Calculated properties

Compound & Functional & Remark & Result & measured \\
\hline
orthorhombic FeAl$_{6}$ (001)/orthorhombic InGaN$_{2}$ (010) [wurtzite (10-10)] interface & r2SCAN+rVV10 with HSE06 band edges & this method failed a lab check: a barrier's change between two metals on one substrate & Schottky barrier Φ$_{n}$ 0.148 eV; Schottky barrier Φ$_{p}$ 1.45 eV & - \\
body-centered tetragonal In (001)/cubic ScPtSb (110) interface & r2SCAN+rVV10 with HSE06 band edges & this method failed a lab check: a barrier's change between two metals on one substrate & Schottky barrier Φ$_{n}$ 0.780 eV; Schottky barrier Φ$_{p}$ -0.00321 eV & - \\
Fm-3m Cu(110) on R-3m KTbS2(10-14), fit 2 & r2SCAN+rVV10 with HSE06 band edges & this method failed a lab check: a barrier's change between two metals on one substrate; 4f levels left out & Schottky barrier Φ$_{n}$ 0.721 eV; Schottky barrier Φ$_{p}$ 2.42 eV & - \\
fcc Rh (100)/antiperovskite Sr$_{3}$BiN (100) interface, coincidence cell 2 & r2SCAN+rVV10 with HSE06 band edges & this method failed a lab check: a barrier's change between two metals on one substrate & Schottky barrier Φ$_{n}$ 0.282 eV & - \\
hexagonal Co (0001)/rhombohedral CdCN$_{2}$ (01$\bar{1}$2) interface & r2SCAN+rVV10 with HSE06 band edges & this method failed a lab check: a barrier's change between two metals on one substrate & Schottky barrier Φ$_{n}$ 1.67 eV; Schottky barrier Φ$_{p}$ 1.93 eV & - \\
face-centered cubic Ag (110)/tetragonal CuGaSe$_{2}$ (110) interface & r2SCAN+rVV10 with HSE06 band edges & this method failed a lab check: a barrier's change between two metals on one substrate & Schottky barrier Φ$_{n}$ 0.650 eV; Schottky barrier Φ$_{p}$ 0.714 eV & - \\
In (101)–zircon-type YVO$_{4}$ (100) interface & r2SCAN+rVV10 with HSE06 band edges & - & Schottky barrier Φ$_{n}$ 0.260 eV & - \\
face-centered cubic Ag (111)/trigonal Sm$_{2}$O$_{2}$Se (01$\bar{1}$1) interface & r2SCAN+rVV10 with HSE06 band edges & this method failed a lab check: a barrier's change between two metals on one substrate; 4f levels left out & Schottky barrier Φ$_{n}$ 1.26 eV; Schottky barrier Φ$_{p}$ 1.71 eV & - \\
P63/mmc Ru(0001) on P21 Te2O5(001) & r2SCAN+rVV10 with HSE06 band edges & this method failed a lab check: a barrier's change between two metals on one substrate & Schottky barrier Φ$_{n}$ 0.981 eV; Schottky barrier Φ$_{p}$ 2.35 eV & - \\
1L-InSe contacted by TiSe$_{2}$ & r2SCAN+rVV10 with HSE06 band edges & this method failed a lab check: a barrier's change between two contacts, against spectra & Schottky barrier Φ$_{n}$ 1.32 eV; Schottky barrier Φ$_{p}$ 1.10 eV & - \\
face-centered cubic Ag (111)/hexagonal perovskite Ba$_{5}$Nb$_{4}$O$_{15}$ (0001) interface & r2SCAN+rVV10 with HSE06 band edges & this method failed a lab check: a barrier's change between two metals on one substrate & Schottky barrier Φ$_{n}$ 0.512 eV; Schottky barrier Φ$_{p}$ 3.59 eV & - \\
1L-ZrSe$_{2}$ contacted by Ir (111) & r2SCAN+rVV10 with HSE06 band edges & the sheet didn't stay whole; this method failed a lab check: a barrier's change between two contacts, against spectra & Schottky barrier Φ$_{n}$ 0.516 eV; Schottky barrier Φ$_{p}$ 0.526 eV & - \\
TaN (10$\bar{1}$0) (P$\bar{6}$m2)/cubic AlP (110) interface & r2SCAN+rVV10 with HSE06 band edges & this method failed a lab check: a barrier's change between two metals on one substrate & Schottky barrier Φ$_{n}$ 0.528 eV; Schottky barrier Φ$_{p}$ 1.74 eV & - \\
hexagonal Ta$_{5}$N$_{6}$ (0001)/cubic AlSb (111)A interface, coincidence cell 2 & r2SCAN+rVV10 with HSE06 band edges & this method failed a lab check: a barrier's change between two metals on one substrate & Schottky barrier Φ$_{n}$ 0.307 eV; Schottky barrier Φ$_{p}$ 1.25 eV & - \\
cubic TiC (100)/zinc-blende ZnTe (100) interface & r2SCAN+rVV10 with HSE06 band edges & this method failed a lab check: a barrier's change between two metals on one substrate & Schottky barrier Φ$_{n}$ 1.88 eV; Schottky barrier Φ$_{p}$ 0.154 eV & - \\
Ag (001)–fluorite-type CaF$_{2}$ (110) interface & r2SCAN+rVV10 with HSE06 band edges & - & Schottky barrier Φ$_{n}$ 4.30 eV & - \\
Ag (111)–wolframite-type ZnWO$_{4}$ (010) interface & r2SCAN+rVV10 with HSE06 band edges & - & Schottky barrier Φ$_{n}$ 0.714 eV & - \\
α-Al (100)/tetragonal TlInSe$_{2}$ (100) interface, coincidence cell 4 & r2SCAN+rVV10 with HSE06 band edges & this method failed a lab check: a barrier's change between two metals on one substrate & Schottky barrier Φ$_{n}$ -0.127 eV; Schottky barrier Φ$_{p}$ 1.08 eV & - \\
hexagonal NbSe$_{2}$ (0001)/hexagonal AlN (10$\bar{1}$0) interface & r2SCAN+rVV10 with HSE06 band edges & this method failed a lab check: a barrier's change between two metals on one substrate & Schottky barrier Φ$_{n}$ 3.46 eV; Schottky barrier Φ$_{p}$ 2.19 eV & - \\
hexagonal Co (0001)/rhombohedral GeTe (11$\bar{2}$0) interface & r2SCAN+rVV10 with HSE06 band edges & this method failed a lab check: a barrier's change between two metals on one substrate & Schottky barrier Φ$_{n}$ 0.454 eV & - \\
β-W (110)/rhombohedral Al$_{2}$O$_{3}$ (01$\bar{1}$2) interface & r2SCAN+rVV10 with HSE06 band edges & this method failed a lab check: a barrier's change between two metals on one substrate & Schottky barrier Φ$_{n}$ 3.29 eV; Schottky barrier Φ$_{p}$ 4.91 eV & W on Al2O3: Schottky barrier for electrons = 3.9 eV (film, STM hot-electron injection) \\
tetragonal ZrS (001)/scheelite-type SrZnF$_{4}$ (001) interface & r2SCAN+rVV10 with HSE06 band edges & this method failed a lab check: a barrier's change between two metals on one substrate & Schottky barrier Φ$_{n}$ 0.741 eV; Schottky barrier Φ$_{p}$ 6.92 eV & - \\
Sc on In2AsP(110) & r2SCAN with HSE06 band edges & this method failed a lab check: a barrier's change between two contacts on one III–V crystal; this method failed a lab check: a barrier's change between two nitrides or other such compounds on Si or Ge & Schottky barrier Φ$_{n}$ -0.0785 eV; Schottky barrier Φ$_{p}$ 0.829 eV & - \\
trigonal Ta$_{2}$C (01$\bar{1}$1)/perovskite YScO$_{3}$ (001) interface & r2SCAN+rVV10 with HSE06 band edges & this method failed a lab check: a barrier's change between two metals on one substrate & Schottky barrier Φ$_{n}$ 2.41 eV; Schottky barrier Φ$_{p}$ 3.90 eV & - \\
Cu (111)–HfO$_{2}$ (210) (polar orthorhombic hafnia type) interface & r2SCAN+rVV10 with HSE06 band edges & - & Schottky barrier Φ$_{n}$ 2.65 eV & - \\
rhombohedral Bi (0001)/chalcopyrite MgGeP$_{2}$ (110) interface & r2SCAN+rVV10 with HSE06 band edges & this method failed a lab check: a barrier's change between two metals on one substrate & Schottky barrier Φ$_{n}$ 1.04 eV; Schottky barrier Φ$_{p}$ 1.05 eV & - \\
cementite-type Cr$_{3}$C (010)/SnSe (010) (Cmcm) interface & r2SCAN+rVV10 with HSE06 band edges & this method failed a lab check: a barrier's change between two metals on one substrate & Schottky barrier Φ$_{n}$ -0.216 eV; Schottky barrier Φ$_{p}$ 0.706 eV & - \\
Ti(0001) on KCl(001) (rock salt structure) & r2SCAN+rVV10 with HSE06 band edges & - & Schottky barrier Φ$_{n}$ 1.15 eV & - \\
Fd-3m LaRu2(100) on P63mc MgTe(11-20) & r2SCAN+rVV10 with HSE06 band edges & this method failed a lab check: a barrier's change between two metals on one substrate & Schottky barrier Φ$_{n}$ 1.30 eV; Schottky barrier Φ$_{p}$ 1.82 eV & - \\
fcc Pb (111)/InSe (0001) (P$\bar{6}$m2) interface & r2SCAN+rVV10 with HSE06 band edges & this method failed a lab check: a barrier's change between two metals on one substrate & Schottky barrier Φ$_{n}$ -0.310 eV; Schottky barrier Φ$_{p}$ 1.41 eV & - \\
ZrB$_{2}$ contact to GaSb (110) & r2SCAN with HSE06 band edges & this method failed a lab check: a barrier's change between two contacts on one III–V crystal; this method failed a lab check: a barrier's change between two nitrides or other such compounds on Si or Ge & Schottky barrier Φ$_{n}$ 0.301 eV; Schottky barrier Φ$_{p}$ 0.236 eV & - \\
Fm-3m Pt(111) on P42/mnm CoF2(101) & r2SCAN+rVV10 with HSE06 band edges & this method failed a lab check: a barrier's change between two metals on one substrate & Schottky barrier Φ$_{n}$ 3.16 eV; Schottky barrier Φ$_{p}$ 1.81 eV & - \\